DFT results

| compound | space group | functional | result |
|---|---|---|---|
| Cs2Pt3US6 | Fmmm | r²SCAN+rVV10 | energy above the convex hull 0.0 meV atom⁻¹; cohesive energy per atom 4.87 eV per atom; ρ 6.83 g/cm^3; formation energy with SOC -1.154 eV per atom |
| LaCoZn2 | R3m | r2SCAN meta-GGA | number of 5d electrons per lanthanum atom in filled states 2.6; occupied La 5d band centre relative to E$_{F}$ -2.00 eV; number of 4f electrons per lanthanum atom in filled states 0.2; occupied La 4f band centre relative to E$_{F}$ -1.35 eV; number of 3d electrons per cobalt atom in filled states 7.9; occupied Co 3d band centre relative to E$_{F}$ -1.94 eV |
| monoclinic CsK$_{2}$ScF$_{6}$ | No. 14 | HSE06 hybrid DFT | calculated E$_{g}$ 8.40 eV |
| triclinic C$_{32}$H$_{30}$Si$_{2}$ | No. 2 | r²SCAN+rVV10 | hydrostatic pressure coefficient of the energy gap -89.6 meV/GPa; calculated volumetric deformation potential of the energy gap 0.79 eV; calculated slope of the minimum direct gap vs. ln(V/V$_{0}$) 1.38 eV; bulk modulus under hydrostatic loading 8.8 GPa |
| tetragonal Li$_{2}$TlCoO$_{4}$ | No. 121 | r²SCAN+U | Co spin moment magnitude (with SOC) 2.84 μ_B; O spin moment magnitude (with SOC) 0.19 μ_B; total spin moment (SOC included) 4.00 μB per formula unit |
| tetragonal TiTa$_{3}$Mo$_{4}$ | No. 123 | r2SCAN meta-GGA | number of 3d electrons per titanium atom in filled states 2.8; occupied Ti 3d band centre relative to E$_{F}$ -1.34 eV; number of 5d electrons per tantalum atom in filled states 3.9; occupied Ta 5d band centre relative to E$_{F}$ -2.02 eV; number of 4d electrons per molybdenum atom in filled states 5.4; occupied Mo 4d band centre relative to E$_{F}$ -1.87 eV |
| tetragonal BaMg$_{2}$In$_{2}$ | No. 123 | r2SCAN meta-GGA | principal EFG component V$_{zz}$ at the Ba site 1.68 ×10²¹ V/m²; electric field gradient asymmetry η at the barium nucleus 0.00; modulus of the barium nuclear quadrupole coupling e²Qq/h 9.57 MHz; maximum barium nuclear quadrupole resonance (NQR) frequency 4.79 MHz; principal EFG component V$_{zz}$ at the Mg site 1.66 ×10²¹ V/m²; electric field gradient asymmetry η at the magnesium nucleus 0.30 |
| LaSc2NiRh2Sn3 | Amm2 | r2SCAN meta-GGA | mean Bader charge on lanthanum atoms 1.31 e; mean Bader charge on scandium atoms 1.58 e; mean Bader charge on nickel atoms -0.76 e; mean Bader charge on rhodium atoms -1.43 e; mean Bader charge on tin atoms -0.29 e |